{"formula": "beta-Si3N4", "sg": "P63/m", "case": "interstitial Zn, charge +2, no free-carrier scattering, 1e20 defects/cm³, averaged over directions", "xc": "PBEsol (partly with r2SCAN force constants) + T-matrix and Boltzmann transport", "remark": "the same calculation in r2SCAN missed its lab check on dopants that give free carriers; the defect's scattering is probably a little low; this method makes the pure crystal's conductivity far too high; rough, as an atom is too loosely held to be harmonic", "additional thermal resistivity at room temperature [m K/kW]": 3.4}